Formula & Symmetry & Case & Theory & Remark & Result & measured \\
\hline
CaSrNCl & #160 & - & PBE+D3 & doubtful & hole mass (harmonic mean over directions) 2.626 m_e & - \\
Hg$_4$ICl$_7$ & #6 & - & LDA & doubtful & hole mass (harmonic mean over directions) 0.627 m_e & - \\
In2HfGeO7 & Cm & - & GGA-PBEsol & doubtful & hole mass (harmonic mean over directions) 2.165 m_e & - \\
hexagonal cadmium telluride & - & - & r2SCAN+D3(BJ) & - & hole mass (harmonic mean over directions) 0.249 m_e & CdTe (zincblende, F-43m): hole mass 0.66 m_e (77 K) \\
InScN$_2$ & #129 & - & r²SCAN & - & hole mass (harmonic mean over directions) 0.512 m_e & - \\
LiPN$_2$ & #122 & (001) plane strained biaxially by -1.5%, remaining dimensions unchanged & r²SCAN & - & hole mass (harmonic mean over directions) 1.285 m_e & - \\
Pb2SnTiO6 & Fm-3m & -1.5% biaxial strain in the (001) plane & PBEsol+U & - & hole mass (harmonic mean over directions) 0.484 m_e; energy relative to the unstrained cell 6.117 meV/atom; mean in-plane stress, positive in tension -5.257 GPa & - \\
KNaH2Te2 & Pm & +1.2% uniaxial strain along [010] & PBE+D3 & - & hole mass (harmonic mean over directions) 0.648 m_e & - \\